Computed values

We ran DD-r²SCAN on interstitial C next to interstitial H in C (Fd-3m) (net spin 0 μB at charge +1 and 1 μB at charge 0) (remark: such values missed their lab check) and found that its emission width at 0 K (electron capture at charge +1) is 0.24 eV and its emission width at 0 K (hole capture at charge 0) is 0.23 eV.
When an O atom (bonded to 2 Ga and 1 Zn; 2.49 Å from the defect) at interstitial H (charge -1; as a hydroxyl; nearest metals Ga at 2.3 Å, Zn at 2.4 Å, Ga at 2.6 Å, Ga at 3.1 Å and Zn at 3.2 Å) in gallium zinc oxide (amorphous, 5 Ga per 1 Zn) is calculated with r2SCAN (remark: not checked against measurements; a learned potential made the glass; metals trap two of the electrons; without the cell's charged background, about 0.2 eV higher per unit of positive charge; with the core hole its sign may differ), the initial-state O 1s binding-energy shift (relative to its element's mean in the defect-free film) is 0.05 eV and the initial-state O 1s binding-energy shift (relative to the same atom without the defect) is -0.20 eV.
When an O atom (bonded to 3 In and 1 Zn; 3.49 Å from the defect) at an O vacancy (charge +2; the missing O was bonded to 2 In and 1 Zn; nearest metals In at 2.3 Å, Zn at 2.4 Å, In at 2.6 Å, Zn at 2.9 Å and In at 3.1 Å) in In-Ga-Zn oxide (amorphous, 4:1:1 metal atomic ratio) is calculated with LAK on r²SCAN geometries (remark: such values missed their lab check; a learned potential made the glass), the quadrupole coupling C_Q of ¹⁷O is -0.86 MHz.
When the complex formed by an O-site vacancy and a Si-for-Hf substitution in o-hafnium oxide (Pca21) (charge +1, spin 1/2, on the O site with 4 Hf at a mean 2.18 Å, about C1 symmetry, nucleus: Hf with 6 O at 2.05 to 2.24 Å, 3.37 Å from the atom with the most spin) is calculated with HSE06 (remark: hardly checked against measurements for such a metal; the electron may be partly the host's own; the orbital term is left out, and may be large; the isotropic part lacks core polarization), the isotropic ¹⁷⁷Hf hyperfine coupling a is 21.9 MHz and the axial ¹⁷⁷Hf hyperfine coupling b (A∥ = a + 2b) is 7.30 MHz.
When Sn on Ga's site next to interstitial N in wurtzite GaN (P63mc) (in its lowest form at each charge) is calculated with HSE06 (remark: not checked against measurements), the relaxation volume (charge 0) is 15.9 Å³, the slope of the formation energy with tensile biaxial strain in the (001) plane (charge 0) is -392 meV/%, the slope of the formation energy with tensile strain under uniaxial stress along [100] (charge 0, minimum over orientations) is -137 meV/% and the slope of the formation energy with tensile strain under uniaxial stress along [100] (charge 0, maximum over orientations) is -126 meV/%.
We ran RPBE//r²SCAN+rVV10 on the ligand transfer F* + AlCl(CH3)2 → CH3* + AlFCl(CH3), which hands CH3 to a top In atom (originally bonded to 6 F; already with 2 CH3 in place of as many F) on (01-12) InF3 (in-plane supercell area: 1.17 nm2) (remark: not checked against measurements; other bonds change too) and found that its reaction energy (from the separated reactants to the separated products) is -1.06 eV, its reaction energy (from the separated reactants to the adsorbed products, before desorption) is -2.49 eV and its desorption energy of the gaseous product is 1.43 eV.
When an O atom (neighbours Ga at 1.92 Å (which has 4 O), In at 2.16 Å (4 O), In at 2.37 Å (6 O), Zn at 2.37 Å (4 O); 2.19 Å from the defect) at an O vacancy (charge +2; the missing O was bonded to 1 In and 2 Ga; nearest metals Ga at 1.9 Å, Ga at 2.0 Å, In at 2.6 Å, In at 3.0 Å and Zn at 3.5 Å) in amorphous InGaZnO4 of low density (5.24 g/cm³) (1 eV broadening, energy scale calibrated to ZnO's measured peak) is calculated with r²SCAN with half a core hole (remark: such values missed their lab check; a learned potential made the glass), the onset of the O K-edge absorption (where the cross-section reaches 0.25 Mb) is 531.39 eV, the centroid of the O K-edge absorption (over 528 to 548 eV) is 538.07 eV, the peak energy of the O K-edge absorption (1st of 3 peaks) is 533.2 eV, the peak energy of the O K-edge absorption (2nd of 3 peaks) is 537.3 eV and the peak energy of the O K-edge absorption (3rd of 3 peaks) is 540.8 eV.
When Zr-O bond breaking by H3PO4(aq) in ZrO2 modeled as a ZrF3-OZr(OH)3 cluster (3 extra explicit H2O, [etchant] = 1 M, incoming ligand coordinates to the metal first) is calculated with r²SCAN-D4/SMD//B3LYP-D4 (remark: this method missed its lab check; includes the metal's uptake of water; the metal may hold too few waters; forms with a further bridge, which can be much lower, were left out), the Gibbs energy of the first transition state relative to the separated reactants (Zr-O forms, 25 °C) is -89.8 kJ/mol and the Gibbs energy of the second transition state relative to the separated reactants (H transfer, 25 °C) is -114.6 kJ/mol.
When a Cl atom (in Cl3Hf; bonded to Hf) of reacted HfCl4 (split into Cl3Hf (on Ga and O) and Cl (on Ga)) on bare β-Ga2O3(010) (coverage 0.73 per nm²) is calculated with r²SCAN+rVV10 (remark: the surface is metastable, as it has a lower form; other products may be lower), the bond length Cl-Hf is 2.36 Å and the height above the adsorbate-free surface's top heavy atom is 3.8 Å.
When an O atom (neighbours Ga at 1.85 Å (which has 3 O), Ga at 1.90 Å (4 O), Ga at 1.90 Å (4 O); 1.91 Å from the defect) at an O vacancy holding one H (charge +1; as H on metal; the missing O was bonded to 3 Ga; nearest metals Ga at 1.8 Å, Ga at 1.9 Å, Ga at 2.5 Å, Zn at 3.4 Å and Zn at 3.6 Å) in gallium zinc oxide (amorphous, 1 Ga per 2 Zn) is calculated with LAK on r²SCAN geometries (remark: such values missed their lab check; a learned potential made the glass; includes a lasting rearrangement of the glass), the quadrupole coupling C_Q of ¹⁷O is 5.20 MHz and the field-gradient asymmetry η is 0.38.
When the second transition state in the aqueous oxidation of the Si-Si bond of SiH(OH)-Si on an edge of a ten-atom cage cut from silicon and capped with H, as on a (100) face (a cluster model of silicon) by H2O2 with HCl (3 further explicit waters, etchant at 1 mol/L, its parts already together, multistep oxidation; at this point: Si-O forms, Si-Si breaks, O-O breaks and 2 H transfers) is calculated with ωB97M-V/SMD//B3LYP-D4, the Si-Si Wiberg bond order (bond to the leaving group) is 0.80, the intrinsic atomic orbital charge on the central Si is 0.87 e and the intrinsic atomic orbital charge on the leaving Si is 0.01 e.
We ran r²SCAN on PBEsol geometries on a-Ir50Ti50 (liquid-quenched) (remark: a learned potential made the glass) and found that its density of states at the Fermi level is 0.70 states/(eV atom).